Computed values

Task: estimate the PBEsol ΔSCF on r2SCAN+rVV10 geometries result for an N atom (in C9H17HfN2; bonded to 2 C and Hf, and to Hf of the surface; one of 2 alike) of the adsorbed product of the step O-H* + HfCp(NMe2)3 → O-Hf(C5H5)(NMe2)2* + HNMe2 on hydroxylated monoclinic HfO2(-111), with 2.3 terminal OH and 2.3 bridging OH per nm² (coverage 0.76 per nm²) (remark: not checked against measurements; the product may have lower forms).
Answer: N 1s CLS referenced to N bonded to 2 C and Hf in free CpHf(NMe2)3, average of 3 like atoms 0.14 eV